Calculated properties

Within r2SCAN, YWO4 (I4_1/a) (at 3 GPa) is found to have a density of states within about 0.4 eV of the Fermi energy of 0.507 states/eV per atom.

Within PBEsol, LaIrSi (P2_13) (at 2 GPa) is found to have a density of states within about 0.4 eV of the Fermi energy of 0.400 states/eV per atom.